First-principles data

* Ge8 P1 Pt4 in No. 221: r2SCAN magnetization M 0.0 μB per atom
* half-Heusler TaIrSn: r2SCAN ΔHf -0.6 eV per atom
* Al1 Fe13 in No. 123: r2SCAN K0 168 GPa
* MgZr3C2N2 in I4/mmm, (100) surface: r2SCAN surface energy 1.5 J/m^2
* Ge1 O3 Tl2 in No. 9: r2SCAN ρ 7.88 g/cc, energy above the lowest-energy combination of other phases 35 meV atom⁻¹, E_coh 4.07 eV per atom
* Al5 Fe1 Hf2 Ir3 Os6 Ta2 Zr1 in No. 1: r2SCAN magnetization M 0.0 μB per atom
* In3 K3 Rh9 Sn8 in No. 166: r2SCAN+rVV10 elongation of the Wulff shape 1, flatness of the equilibrium crystal habit 5.19, proportion of the equilibrium particle surface occupied by the dominant facet type 73 %, average surface energy of the equilibrium crystal shape 0.37 J/m^2
* C1 Cu5 Ge5 O18 Zn1 in No. 1: r2SCAN+U ρ 3.58 g/cc